Computed values

r²SCAN+SOC run on Pt2Rh2TiV3 (Fmmm, #69) (remark: doubtful: it includes the strain energy of another functional's geometry) finished: formation energy = -0.60 eV atom⁻¹
SCAN run on NiSiTi (P4/nmm, #129) finished: formation energy = -0.81 eV atom⁻¹
rVV10 run on AgBr2Cl2Cu (C2, #5) (remark: not the ground state) finished: formation energy = -0.57 eV atom⁻¹
rVV10 run on SSe5TiZr (Pm, #6) finished: formation energy = -0.94 eV atom⁻¹
DFT (PBEsol) run on Li2O3Pd (C2/m, #12) finished: formation energy = -1.37 eV atom⁻¹
DFT (PBEsol) run on Bi3Ga4InP2 (I-4m2, #119) finished: formation energy = -0.02 eV atom⁻¹
OFR2 run on Bi2Sc3Se (Immm, #71) finished: formation energy = -1.07 eV atom⁻¹
SevenNet-0 (machine-learned potential) run on SbTa2Ti (P42/mmc, #131) finished: formation energy = -0.22 eV atom⁻¹